[r2SCAN] a-InGaZnO (In:Ga:Zn = 10:1:1), O atom (bonded to 2 In and 1 Ga; 3.64 Å from the defect) at an O vacancy holding one H (charge +1; as H on metal; the missing O was bonded to 4 In; nearest metals In at 2.0 Å, In at 2.3 Å, In at 2.6 Å, In at 2.7 Å and Ga at 3.4 Å) (remark: such values missed their lab check; a learned potential made the glass): ¹⁷O C_Q = 4.44 MHz, quadrupolar asymmetry parameter η_Q = 0.48
[optB88-vdW//rev-vdW-DF2] surface reaction CH3NHCH_ads → CH3NHC_ads + H_ads on single-crystal Ru(0001) (remark: not checked against measurements): Δ_rE for separately adsorbed species = -0.53 eV
[PBEsol] perovskite cell of 8 CaTiO3 units with 3 of its titanium atoms replaced by tin, one special quasirandom structure, stress-free geometry, space group P1, pseudocubic a ≤ b ≤ c, mechanically clamped single domain at 0 K (remark: the same calculation in r2SCAN+rVV10 missed its lab check; the cell is polar, so this may be a frozen ferroelectric's response; r2SCAN+rVV10 overestimates undoped CaTiO3's permittivity): smallest eigenvalue of the static dielectric tensor = 34.2, intermediate principal static relative permittivity = 70.0, largest principal component of the total (electronic + ionic) static dielectric tensor = 110
[r2SCAN] an extra Cu atom in amorphous WO3, charge +1, mean over cells' lowest sites (remark: a learned potential made the glass): Bader charge of Cu = 1.04 e, spin moment of the whole cell (N↑ − N↓) = 0 Bohr magnetons
[rev-vdW-DF2] Cp/HfN(100) (Hf/N-terminated), A = 1.54 nm² (remark: not checked against measurements): mean formation energy per adsorbate at 0.6 per nm², against CH4(g) and H2(g) = 3.98 eV, mean formation energy per adsorbate at 1.3 per nm², against CH4(g) and H2(g) = 3.96 eV, mean formation energy per adsorbate at 1.9 per nm², against CH4(g) and H2(g) = 3.94 eV, mean formation energy per adsorbate at 2.6 per nm², against CH4(g) and H2(g) = 3.96 eV
[PBEsol on rescaled r²SCAN geometries] NiAl (space group Pm-3m, #221), freestanding (100) thin film (t = 1.29 nm), atomic layers: 9, termination: Al on both faces (remark: not checked against measurements): E − E_bulk per atom (0 K, μ of excess atoms set to that of metallic Al) = 0.171 eV atom⁻¹, 0 K surface excess energy per nominal area with a metallic Al reservoir for off-stoichiometric atoms = 1.51 J/m2
[LAK on r²SCAN geometries] low-density amorphous InGaZnO4 (4.75 g/cm³), O atom (bonded to 2 In and 1 Zn; 2.55 Å from the defect) at interstitial H (charge -1; as a hydroxyl; nearest metals Zn at 2.4 Å, In at 2.7 Å, In at 2.8 Å, Zn at 2.9 Å and In at 2.9 Å) (remark: such values missed their lab check; a learned potential made the glass; metals trap two of the electrons, and in HSE06 such forms are almost never as stable as charge +1; includes a lasting rearrangement of the glass): ¹⁷O C_Q = 5.02 MHz
[detailed balance with unit sticking on r²SCAN+rVV10//rev-vdW-DF2] Ti(CH3CH(CH3)O)4(ads) on Al3Ti(110) (Al termination) (remark: the same calculation in rev-vdW-DF2 missed its lab check on binding energies): log₁₀ of the desorption rate coefficient in s⁻¹ at 200 °C = -13.1, log₁₀ of the desorption rate coefficient in s⁻¹ at 300 °C = -6.7, log₁₀ of the desorption rate coefficient in s⁻¹ at 400 °C = -2.3